First-principles data

At the r2SCAN level, ordered SrZr0.5Hf0.5O3 (#123) (under an applied pressure of 4 GPa) shows a V/N of 13.8 Å³ per atom.